Calculated properties

Calculations on ordered CuZnAs0.25P0.75 in P-43m (-3% (001) biaxial strain) with DFT-PBE yield an electronic DOS in a window of about ±0.4 eV centered on the Fermi energy of 0.098 states/eV per atom and an average of the two in-plane principal stresses (tension taken as positive) of -3.205 GPa.